First-principles data

1. AsC$_4$Ti$_6$ (space group Cmcm): r²SCAN real part of the dielectric constant at a wavelength of 633 nm 7.0, Im(ε) at 633 nm 18
2. InNb$_2$Zn (space group P4/mmm): r²SCAN real part of the dielectric constant at a wavelength of 633 nm 2.5, Im(ε) at 633 nm 19